Within MACE-MPA-0 (machine-learned potential), monoclinic HfZrTa<sub>4</sub>Mo<sub>2</sub>C<sub>6</sub> in Pm (-1.5% equibiaxial strain in (010)) is found to have an energy relative to the unstrained cell of 9.305 meV/atom and a mean in-plane stress, positive in tension of -8.098 GPa.
orthorhombic CsKMg<sub>2</sub>BiSb in Aem2 was studied in r2SCAN meta-GGA, where its calculated band gap equals 1.17 eV.